Within r²SCAN, the 24 Ga atoms in low-density non-crystalline InGaZnO4 (mass density 4.75 g/cm³) (defect-free, melt-quenched sample 8) (remark: not checked against measurements; a learned potential made the glass) is found to have an initial-state contribution to the gallium 1s binding-energy shift, averaged over the 23 atoms bonded to 4 O and referenced to the average of all gallium atoms of 0.00 eV.
The reaction [C2H3O2]* + AlMe3 → Me* + [C2H3O2]AlMe2 (AlMe3 = trimethylaluminium) at a full inhibitor layer of acetic acid (bound by AcOH + OH* → C2H3O2* + H2O; 3.4 per nm²) on amorphous SiO2 film surface with an areal OH density of 4.1/nm² (lateral cell area: 1.45 nm²) was studied in ωB97M-V//r²SCAN+rVV10 (remark: not checked against measurements; one patch of a glass that a learned potential made; the slab has a lower form), where its E(adsorbed products) − E(separated reactants) equals -1.94 eV and its ΔE_rxn (separated reactants → separated products) equals -1.15 eV.